Calculated properties

Within r²SCAN+rVV10, a random alloy of Ge0.938Ag0.062S (Pnma) is found to have a mixing energy of 11.0 meV/atom, an interaction parameter of 0.376 eV per shared site, a density of 4.25 g/cm³ and a volume above Vegard's law of 0.0 %.

The Al–vacancy complex (Al_Si–V_Si) in 4H-SiC was studied in DFT-r2SCAN (remark: Al_Si–v_Si(-4) may not be converged; Al_Si–v_Si can rearrange into a lower defect; v_Si can rearrange into a lower defect), where its binding energy (positive if they attract) (Al_Si(-1) + v_Si(-3) → Al_Si–v_Si(-4)) equals -1.18 eV.